Computed values

MACE-MPA-0 (machine-learned potential) predicts that ScMg2TaO6 (Fm-3m) has a V/N of 13 Å3/atom.
r²SCAN gives SrCaSnZrO6 (F-43m) a V/N of 14 Å3/atom.